MnP-type PtGe(010) surface [Pnma], 5.6 Å film
functional: PBE
density of electronic states g(E) within roughly 0.4 eV on either side of the Fermi level: 0.492 states/eV per atom